Calculated properties

At the rev-vdW-DF2 level, the reaction Pt(CH3)2(cod)(g) + 45/2 O3(g) → Pt(s) + 10 CO2(g) + 13/2 H2(g) + 45/2 O2(g) + 5/2 H2O(g) (cod: 1,5-cyclooctadiene) (remark: this method missed its lab check, putting depositions too far uphill) shows a ZPE-uncorrected reaction energy (electronic energies only) of -74.19 eV, a ΔG_rxn (200 °C, each gas at 1 bar) of -86.84 eV, a ΔG_rxn (300 °C, each gas at 1 bar) of -89.31 eV and a ΔG_rxn (400 °C, each gas at 1 bar) of -91.76 eV. According to rev-vdW-DF2, the reaction Rh(acac)(cod)(g) + 67/4 O2(g) → Rh(s) + 13 CO2(g) + 19/2 H2O(g) (acac: acetylacetonate, cod: 1,5-cyclooctadiene) (remark: this method missed its lab check, putting depositions too far uphill) has a ZPE-uncorrected reaction energy (electronic energies only) of -69.01 eV, a ΔG_rxn (200 °C, each gas at 1 bar) of -71.84 eV, a ΔG_rxn (300 °C, each gas at 1 bar) of -72.49 eV and a ΔG_rxn (400 °C, each gas at 1 bar) of -73.14 eV.